Simulation summary

| Compound | Space group | Case | Method | Remark | Result |
|---|---|---|---|---|---|
| A-La2O3 | - | substitutional K on the La site, growth conditions chosen to minimise the dopant's formation energy, chemical potentials of -1.71 eV (K) and -7.53 eV (La) referenced to the elements | r²SCAN with HSE06 band edges | not checked against measurements | defect formation energy of the 0 charge state for EF at the valence band edge 2.73 eV; defect formation energy of the -2 charge state for EF at the valence band edge 4.78 eV; formation energy (EF = Eg/2) -0.50 eV |
| cubic O3Y2 | No. 206 | substitutional Ca on the Y site complexed with substitutional Si on the Y site, -1 charge state, spin-1/2, at Y sites with 6 and 6 O neighbors at average distances of 2.28 and 2.28 Å respectively, near-C1 symmetry | PBEsol on HSE06 geometries | this charge is never the stable one | sum of Ca atomic spin populations 0.00 electrons; sum of O atomic spin populations 0.39 electrons; sum of Si atomic spin populations 0.01 electrons; sum of Y atomic spin populations 0.60 electrons |
| Hf0.5Zr0.5O2 (polar orthorhombic Pca2₁) doped with Sr on 6.25% of the cation sublattice and charge-balanced by vacancies on 3.12% of O sites | - | ε_biax = +2%, (001) film, one Hf15Zr15Sr2O62 SQS, monodomain, axes: 1 long, 3 along P (P = 0 in fluorite) | DFT-PBEsol | not checked against measurements | elastic constant C11 239 GPa; elastic constant C22 314 GPa; elastic constant C33 312 GPa; elastic constant C23 96 GPa; elastic constant C13 76 GPa; elastic constant C12 73 GPa |
| reactant complex of the gas-phase ligand exchange NbCp(CO)4 + AlH3 → NbH(CO)4 + AlH2Cp | - | spin multiplicity 1 | ωB97X-D3(BJ) | - | d(Al–C) for the bond formed by the reaction 4.22 Å; Mayer bond order of the Al–C bond formed in the reaction 0.00 |
| bare, distorted (100) surface of cubic TaN | - | C atom (bonded to 2 H, C and Ga, and to Ta of the surface) of intact adsorbed GaEt3, θ = 0.65 nm⁻² | RPBE ΔSCF on r²SCAN+rVV10 geometries | not checked against measurements; the thin slab distorts; the surface is metastable, as it has a lower form; the slab is probably too thin, so it may be 0.4 eV off | core-level C 1s binding-energy shift (relative to C bonded to 2 H, C and Ga in gaseous GaEt3, after adding the adsorbate-free surface's work function) -1.68 eV |
| α-In2Se3-type monolayer AlInTe3 (Te-Al-Te-In-Te, bottom to top) | - | relaxed from polar initial positions, fourfold metal on the lower side, sixfold on the upper | HSE06 on r²SCAN+rVV10 geometries | not checked against measurements; another form is lower than the polar one | vertical 2D polarization (up is positive) -9.92 pC/m; electrostatic potential step ΔV (upper minus lower vacuum) -1.120 V |
| [Fe(H2O)6]³⁺(aq) + C5H7NO4²⁻(aq) ⇌ [Fe(C5H8NO4)(OH)(H2O)3]⁺(aq) + 2 H2O | - | ligand, in any protonation state: L-glutamate | ωB97M-V/SMD//B3LYP-D4 with 12 explicit outer waters | this method missed its lab check; the method's mean absolute error on like measurements is 2.5 log units | log K for binding at 25 °C 12.3; standard Gibbs free energy of reaction at 25 °C -70.0 kJ/mol |
| aqueous cleavage of the Si-C bond of Si(OH)2-CH2 in the ring Si(OH)2CH2(SiH2CH2) (a cluster model of SiC or SiCO) by acid hydrolysis with H3O⁺ | - | with 3 extra water molecules treated explicitly, 1 mol L⁻¹ etchant, direct pathway involving no adduct | LC-ωPBE-D3(BJ)/SMD//B3LYP-D4 | this method missed its lab check; probably too high, as the hydronium must stay beside the bond | relative Gibbs energy of the pre-reactive complex (25 °C, separated reactants as zero) 36.5 kJ/mol; free energy of the activated complex relative to the isolated reactants, Si-O bond forming as the Si-C bond breaks with H transfer, 25 °C 117.2 kJ/mol; ΔG of the product complex vs. separated reactants (25 °C) -127.8 kJ/mol |
| a-Zn2SiO4 | - | reaction Zn-O + H2 → Zn-H + H-O of one molecule with one Zn-O bond, one representative bond of length 1.94 Å between the attacked Zn (bound to 4 O) and the departing O (bound to 1 Si and 2 Zn, at 101° and 134° to the bond) | transition-state theory on r²SCAN+rVV10 | not checked against measurements; a learned potential made the glass; other bonds change too; may be several orders of magnitude too high; the search is unsure in glasses with a metal; reducing the cations instead may be far more favourable; no tunnelling or back reaction | common logarithm of the rate constant in s⁻¹ at T = 25 °C, given a molecule neighboring the bond -9.5; reaction rate per bond at 25 °C in equilibrium with a gas reservoir at 1 bar (log10 of the value in s⁻¹) -23.8 |
| 4H-CSi | - | substitutional Ge on the Si site complexed with a vacant Si site, Si(k) and Si(k) sites, total magnetization 2 μ_B (q = -2) and 1 μ_B (q = -3) | DD-r²SCAN | the spin is unsure; the pair isn't bound at some charges; such values missed their lab check | photon energy of vertical emission on electron capture at charge -2, if radiative 0.26 eV; vertical photoionization energy for electron emission from charge state -3 1.00 eV; vertical emission energy for radiative hole capture at charge state -3 2.51 eV; vertical photoionization energy for hole emission from charge state -2 3.24 eV |
| zinc blende SZn | - | vacant Zn site, charge -2, atom: S with 3 Zn at 2.26 Å, 2.2 Å from the defect | HSE06 ΔSCF on r²SCAN geometries | such values missed their lab check, which had only other elements | S 2p binding energy shift with respect to the pristine bulk -1.65 eV |
| amorphous In2O3 | - | In atom (bonded to 5 O; to 6 O without the defect; 2.88 Å from the defect) at interstitial H (charge -1; as H on metal; nearest metals In at 1.9 Å, In at 2.1 Å, In at 2.9 Å, In at 3.3 Å and In at 3.4 Å) | DFT-r2SCAN | such values missed their lab check, which had only other elements; a learned potential made the glass; usually not the lowest form at this charge | ¹¹⁵In nuclear quadrupole coupling constant (C_Q) -181 MHz; quadrupolar asymmetry parameter ηQ 0.45 |
| reaction intermediate along the gas-phase insertion pathway from ZrF4 and SiF2 to Zr(SiF3)F3 | - | spin multiplicity 1, containing both the breaking and the forming bonds | ωB97X-D3(BJ) | - | entropy relative to the separated reactants at 298 K and 1 bar -169.8 J/(mol K); d(Zr–F) of the additional bond between the reactants 2.27 Å; Mayer bond order (MBO) of the additional Zr–F bond linking the reactants 0.27; Hirshfeld fragment charge (first reactant) -0.03 e |
| Mg-Zr co-doped wurtzite AlN with 8.33% Mg and 8.33% Zr on the cation sites | - | (0001) film, 0% biaxial strain, Al40Mg4Zr4N48 SQS cell, homogeneous polarization switching via the h-BN-like structure | r²SCAN+rVV10 | not checked against measurements | energy barrier to polarisation reversal, ΔEb 323.7 meV per formula unit; energy difference between the reversed and initial states at fixed dopant positions 3.3 meV per formula unit; spontaneous polarization Ps (half the switched charge along c) 123.7 μC/cm2 |
| amorphous phase of In-Ga-Zn-O with 5:1:3 cation stoichiometry | - | In atom (with a share of the trapped electrons; neighbours O at 2.10, 2.17, 2.21 and 2.33 Å; nearest metal In at 2.90 Å; 1.83 Å from the defect) at an O vacancy with one H 2.5 Å away (charge -1; as H on metal; the missing O was bonded to 3 In and 1 Zn; the metals nearest to the vacant site are In at 1.6 Å, In at 1.8 Å, Zn at 2.7 Å, In at 2.7 Å and In at 3.3 Å) | HSE06 on r²SCAN geometries | such values missed their lab check, which had only other elements; a learned potential made the glass; metals trap two of the electrons, and in HSE06 such forms are almost never as stable as charge +1; the sign means little, as η is near 1 | ¹¹⁵In nuclear quadrupole coupling constant (C_Q) -162 MHz; quadrupolar asymmetry parameter ηQ 0.93 |
| reaction Ru(cymene)(chd)* → Ru(cymene)* + chd* on Ru(0001) precovered with 5.7 CO per nm² | - | 1.59 nm² cell, chd: 1,3-cyclohexadiene, cymene: p-cymene | harmonic transition-state theory on rev-vdW-DF2 | this method missed its lab check on clean surfaces' barriers; the barrier may be too high, as the path starts above the reactants' lowest state; the path may rise further; any barrier to entering the layer is left out; only an estimate, as no saddle converged; may be too fast, as any rise to the separated fragments isn't counted | base-10 logarithm of the reaction probability per incident gas molecule at 300 °C, if not blocked by the layer -1.2 |
| gas-phase dissociative electron attachment e⁻ + AsMe2(NiPr2) → AsMe2 + NiPr2⁻ | - | - | PBE0-D3(BJ)//ωB97X-D3(BJ) | not checked against measurements | 0 K thermochemical threshold energy 1.61 eV |
| otherwise H-passivated (110) surface of Si | - | band of the bend of SiH bonded to Ge and two Si (2 modes per cell) beside the reacting site before the step PH3(g) → PH2* + H* (at two bonded surface atoms (bare Ge and bare Ge)), slab model with a cell area of 1.3 nm² | rev-vdW-DF2 | - | mean harmonic wavenumber weighted by IR intensity 590 cm^-1 |
| the aqueous conversion of [WCl2(OH)3(H2O)]⁻ (octahedral, triplet) to [WCl2(OH)3]⁻ (trigonal bipyramidal, triplet) | - | balanced by liquid water | PBE0-D3(BJ)/SMD//B3LYP-D4 with no outer waters | not checked against measurements | standard Gibbs free energy change at 25 °C -7.5 kJ/mol |
| rhenium diffusing through bulk rhodium | - | - | RPBE | the same calculation in r2SCAN missed its lab check; not relaxed in its magnetic state | activation energy of diffusion, Ea, with any defect formation energy included 4.20 eV |
| CuAlP2Se6 monolayer isostructural with monolayer CuInP2S6 | - | paraelectric reference structure, own optimized lattice constants | DFT-PBEsol | not checked against measurements | energy difference from the polar phase -22.95 meV per 10-atom cell |
| CMo2 | No. 60 | Ta diffusion by exchange with a vacancy, substituting for Mo, with an Mo vacancy partner, cell setting a < c < b | optB86b-vdW on r²SCAN geometries | not checked against measurements; activation energies built on it missed their lab check | migration barrier Em (∥ [100]) 2.61 eV; upper bound on the 3D migration barrier 2.75 eV; energy of the highest solute–vacancy exchange transition state above the lowest-energy solute–vacancy pair 2.38 eV |
| amorphous Ga-Zn oxide (Ga:Zn = 1:5) | - | O atom (bonded to 4 Zn; 3.99 Å from the defect) at interstitial H (charge +1; as a hydroxyl; nearest metals Zn at 2.3 Å, Zn at 2.3 Å, Zn at 2.4 Å, Zn at 2.6 Å and Zn at 2.9 Å) | DFT-r2SCAN | such values missed their lab check; a learned potential made the glass | ¹⁷O quadrupolar coupling constant C_Q 1.70 MHz; quadrupolar asymmetry parameter ηQ 0.89 |
| B on Si's site with added H near the interface of pseudomorphic Si0.75Ge0.25 on Si(001) | - | 7.6 Å into the Si0.75Ge0.25 from interface 1 | DFT-HSE06 | one site in one model; not checked against measurements | H binding energy Eb (free-atom reference, EF at the Si0.75Ge0.25 VBM, positive = bound) 2.02 eV; E_bind(H) (isolated-atom reference, exothermic positive, EF at midgap of Si0.75Ge0.25) 1.56 eV; binding energy relative to an isolated H atom with the Fermi level at the conduction band minimum of Si0.75Ge0.25 (positive = bound) 1.11 eV |